Computed values

AgBrCl6 (space group No. 148) by r²SCAN+rVV10 → E_form -0.10 eV per atom
SrO (space group P63/mmc) by r²SCAN, of the electrons alone, at long wavelengths → refraction index 1.890, linear birefringence 0.018; vs experiment: SrO (Fm-3m): refractive index = 1.802 (extrapolated to infinite wavelength)
LiCuSb (space group P63mc) by r²SCAN → total magnetic moment per atom 0.00 μB/atom
CsCl-type ZnY by r²SCAN → line resistivity at 8 nm linewidth and 300 K (square cross-section, r2SCAN) 52.1 micro-ohm cm
Au3Cu2Sr (space group No. 191) by GGA-PBEsol → E_form -0.35 eV per atom
Pt2TiLi (space group No. 139) by r²SCAN → E_form -0.92 eV per atom
ZrCuLiS3 (space group No. 63) by r²SCAN+rVV10 → cell volume per atom 17.9 Å^3/atom
CoMoN2 (space group R3m) by r²SCAN → E_form -0.23 eV per atom
copper scandium oxide (CuScO2) (space group No. 13) by r²SCAN, of the electrons alone, at long wavelengths → refraction index 2.320, linear birefringence 0.245
Zn2CaAs2 (space group No. 164) by r²SCAN+rVV10 → calculated band gap 0.89 eV
Ir2BeSi (space group Fm-3m) by PBEsol with the coupling to phonons → γ 3.11 mJ/(mol K²)
calcite-type aluminium orthoborate (space group No. 167) by r²SCAN → E_form -2.96 eV per atom
NiPdBe2 (space group P4/mmm) by GGA-PBEsol → volumetric mass density 7.75 g/cc, DOS at the Fermi level 0.34 per eV per atom
Al2PtMg6 (space group No. 189) by r²SCAN → total solar absorptance of a smooth, flat surface 22 %, negative of the ratio of the real to the imaginary part of the permittivity at 532 nm 1.19, spectral reflectance at 532 nm 77 %, T_vis (daylight, 10 nm thick film) 16 %
HfLu2K2O6 (space group No. 12) by HSE06 → calculated min. direct gap 5.89 eV
PbAgAc (space group No. 186) by r²SCAN → E_form -0.59 eV per atom
YbB2 (space group P6/mmm) by PBEsol with Hubbard-I f levels → calculated electronic gap Eg in the Hubbard-I treatment, where it is closed or a 4f state defines it 0.0 eV
Pd4Nb5P4 (space group No. 87) by r²SCAN+rVV10 → intraband plasma frequency maximised over crystal directions 2.67 eV, plasma frequency spread Δωp (max − min) 0.08 eV
tetragonal perovskite lead titanium oxide by r²SCAN+rVV10 → volumetric mass density 7.96 g/cc, E_hull (compound itself excluded from the hull) -40 meV per atom, cohesive energy per atom 5.91 eV per atom; vs experiment: density = 7.72 g/cm³ (ceramic)
NaIF4 (space group No. 140) by r²SCAN (remark: without LO-TO splitting) → highest-frequency Γ mode without LO–TO splitting 501 1/cm
PbHgPd3Se2 (space group No. 166) by r²SCAN → total magnetic moment per atom 0.00 μB/atom
ZrNiBa2O6 (space group No. 225) by r²SCAN (remark: without LO-TO splitting) → highest-frequency Γ mode without LO–TO splitting 712 1/cm
MgAg2Te2 (space group No. 164) by HSE06 → calculated band gap 1.31 eV
Mg2ZnP2 (space group P2/m) by r²SCAN → E_form -0.63 eV per atom